DFT results

substitutional N on an O site near the amorphous SiO₂/amorphous InGaZnO₄ interface (3.0 angstroms inside the InGaZnO₄ (amorphous) from interface 1) was studied in HISS (remark: one site in one model; the glass itself may hold the carrier; includes a wider rearrangement of the stack; an unsure charge correction; its depth differs with its charge; the same calculation in HSE06 missed its lab check), where its transition level above valence band of amorphous InGaZnO4 (+7/+5) equals 0.85 eV.
Within r2SCAN meta-GGA, O_i near the a-HfO₂/a-InGaZnO₄ interface (5.5 Å from interface 2 in a-HfO₂, coordinated by 2 Hf and 1 O in the +2 charge state and by 3 Hf in the -2 charge state) (remark: one site in one model; a metastable level in HSE06; the glass itself may hold the carrier; the defect moves or rebonds away from this site; its depth differs with its charge; the same calculation in HSE06 missed its lab check) is found to have a transition level above valence band of amorphous InGaZnO4 (+2/+1) of 0.45 eV, a transition level above valence band of amorphous InGaZnO4 (+1/0) of 0.28 eV and a transition level above valence band of amorphous InGaZnO4 (0/-1) of 1.37 eV.
Within HSE06 hybrid DFT, a missing gallium atom near the interface of amorphous Al₂O₃ grown on amorphous InGaZnO₄ (2.2 angstroms inside the InGaZnO₄ (amorphous) from interface 1) (remark: one site in one model; a metastable level; includes a wider rearrangement of the stack; this method missed its lab check) is found to have a transition level above valence band of amorphous InGaZnO4 (+3/+2) of 1.25 eV.